Simulation summary

| Formula | Space group | Case | Method | Remark | Result |
|---|---|---|---|---|---|
| SiC | No. 115 | (001) in-plane biaxial strain of -1% | DFT-PBEsol | - | density of states within about 0.2 eV of the Fermi energy 0.217 states/eV per atom |
| Ti2CoPd2Si4 | No. 164 | +0.8% uniaxial deformation along [11-20] | DFT-HSE06 | - | density of states within about 0.2 eV of the Fermi energy 0.479 states/eV per atom; ΔE vs. the undeformed cell 0.426 meV atom⁻¹; applied uniaxial stress (σ > 0 for tension) 0.934 GPa |
| SnTe3 | No. 129 | - | DFT (LDA) | - | density of states within about 0.2 eV of the Fermi energy 0.469 states/eV per atom |
| MgTi3Ru4 | No. 166 | (0001) in-plane biaxial strain of +2% | DFT-HSE06 | - | density of states within about 0.2 eV of the Fermi energy 0.367 states/eV per atom; ΔE vs. the undeformed cell 11.42 meV atom⁻¹; mean biaxial stress (tension positive) 6.556 GPa |
| IrPb2 | Fm-3m | - | DFT-r2SCAN | - | density of states within about 0.2 eV of the Fermi energy 0.385 states/eV per atom; avg. Fermi velocity vF 8.152 10⁵ m/s; G_VRH 27.41 GPa; VRH-averaged elastic modulus E 75.15 GPa; elastic constant C11 148.7 GPa; elastic constant C12 70.88 GPa |
| SnSi8C | No. 160 | under uniaxial strain of -2.4% in the [11-20] direction, other dimensions fixed | DFT-PBEsol | - | density of states within about 0.2 eV of the Fermi energy 0.130 states/eV per atom; ΔE vs. the undeformed cell 5.263 meV atom⁻¹; applied uniaxial stress (σ > 0 for tension) -3.631 GPa |
| BaZnGa2In | No. 119 | - | DFT-r2SCAN | - | density of states within about 0.2 eV of the Fermi energy 0.301 states/eV per atom |
| PtCuF4 | No. 71 | under uniaxial strain of +3% in the [100] direction, other dimensions fixed | r2SCAN+D3(BJ) | - | density of states within about 0.2 eV of the Fermi energy 0.260 states/eV per atom; spin polarization P close to the Fermi level -78.69 %; highest spin magnetic moment among all atomic sites 0.588 Bohr magnetons |
| Sc3VRu4 | No. 166 | (0001) in-plane biaxial strain of +1.5% | WC | - | density of states within about 0.2 eV of the Fermi energy 0.603 states/eV per atom |
| BiSb3S3Te3 | No. 44 | at a pressure of 6 GPa | DFT-PBEsol | - | density of states within about 0.2 eV of the Fermi energy 0.473 states/eV per atom |
| TaSn2S4Se2 | No. 12 | - | DFT (LDA) | - | density of states within about 0.2 eV of the Fermi energy 0.270 states/eV per atom |
| CoPt2Cu3 | No. 47 | (001) in-plane biaxial strain of +0.5% | PBEsol+SOC | - | density of states within about 0.2 eV of the Fermi energy 0.739 states/eV per atom; highest spin magnetic moment among all atomic sites 1.825 Bohr magnetons; maximum absolute site-resolved orbital moment m_orb 0.069 Bohr magnetons |
| La2Ni2SnSiAs2 | No. 99 | biaxially strained by +1% in the (001) plane, cell otherwise fixed | DFT-PBEsol | - | density of states within about 0.2 eV of the Fermi energy 0.632 states/eV per atom; ΔE vs. the undeformed cell 2.456 meV atom⁻¹; mean biaxial stress (tension positive) 1.873 GPa |
| LiMgIr4Sn4 | No. 25 | biaxially strained by +1.5% in the (001) plane, cell otherwise fixed | mTASK | - | density of states within about 0.2 eV of the Fermi energy 0.371 states/eV per atom |
| Ta2Nb3Au | No. 65 | - | DFT-HSE06 | - | density of states within about 0.2 eV of the Fermi energy 0.758 states/eV per atom; G_VRH 56.83 GPa; VRH-averaged elastic modulus E 155.3 GPa; Poisson's ratio (Voigt–Reuss–Hill average) 0.366; polycrystalline longitudinal elastic wave velocity vl 4.534 km/s; transverse wave speed cT in a polycrystalline solid 2.083 km/s |
| Pb2Cr3As2O2 | I-4m2 | -3% biaxial strain in the (001) plane, other dimensions held | DFT (LDA) | - | density of states within about 0.2 eV of the Fermi energy 0.749 states/eV per atom; spin polarization P close to the Fermi level 34.44 %; highest spin magnetic moment among all atomic sites 2.838 Bohr magnetons |
| Fe5Co2Ni | I4/mmm | - | DFT-PBEsol | - | density of states within about 0.2 eV of the Fermi energy 0.887 states/eV per atom; spin polarization P close to the Fermi level -63.49 %; highest spin magnetic moment among all atomic sites 2.653 Bohr magnetons |
| YAg3Al2 | No. 65 | - | rSCAN | - | density of states within about 0.2 eV of the Fermi energy 0.382 states/eV per atom |
| In3Te4 | No. 166 | -1.6% uniaxial deformation along [1-100] | rVV10 | - | density of states within about 0.2 eV of the Fermi energy 0.260 states/eV per atom; ΔE vs. the undeformed cell 1.326 meV atom⁻¹; applied uniaxial stress (σ > 0 for tension) -0.822 GPa |
| Hf3In5 | Pmmm | - | WC | - | density of states within about 0.2 eV of the Fermi energy 0.494 states/eV per atom |
| V2WMn2 | No. 166 | fixed V2WMo2 cell | DFT-PBEsol | doubtful | density of states within about 0.2 eV of the Fermi energy 1.133 states/eV per atom; spin polarization P close to the Fermi level 47.19 %; highest spin magnetic moment among all atomic sites 1.266 Bohr magnetons |
| Mn2Co4SiGe | P4/mmm | - | DFT-HSE06 | - | density of states within about 0.2 eV of the Fermi energy 0.310 states/eV per atom; spin polarization P close to the Fermi level 12.15 %; G_VRH 102.8 GPa; VRH-averaged elastic modulus E 257.6 GPa; elastic constant C11 326.1 GPa; elastic constant C12 70.96 GPa |
| VC | No. 194 | input structure: wurtzite (B4) | DFT-HSE06 | - | density of states within about 0.2 eV of the Fermi energy 0.418 states/eV per atom; avg. Fermi velocity vF 6.290 10⁵ m/s |
| Mn2CoPb3 | No. 65 | fixed Mn2CoSn3 cell | DFT-PBEsol | - | density of states within about 0.2 eV of the Fermi energy 0.785 states/eV per atom; spin polarization P close to the Fermi level -46.58 %; highest spin magnetic moment among all atomic sites 2.236 Bohr magnetons; orbital magnetic moment μL of the most magnetic species 0.070 Bohr magnetons |